DFT results

compound & case & theory & remark & adsorption energy for molecular (undissociated) adsorption, negative if favorable [eV] \\
\hline
bare Cu(111) & TiBr4 adsorbed on a full inhibitor layer of butanethiol (bound by BuSH → C4H9S* + ½ H2; 6.1 per nm²), 1.48 nm² cell & r2SCAN+rVV10 & not checked against measurements & -0.57 \\
non-crystalline Al2O3 with 7.2 surface OH groups per square nanometer & bis(acetylacetonato)dioxomolybdenum adsorbed, supercell area of 2.22 nm² & ωB97M-V//r2SCAN+rVV10 & not checked against measurements; includes a surface proton's move; one patch of a glass that a learned potential made; the slab has a lower form & -2.09 \\